Calculated properties

With RPBE on rescaled rev-vdW-DF2 geometries, we obtain for Mo in place of one Ta atom 4.6 Å below the Ta(110) surface (remark: the same calculation in rev-vdW-DF2 missed its lab check on pure metals) a substitution energy of Mo for Ta relative to bulk Mo and bulk Ta of -0.37 eV.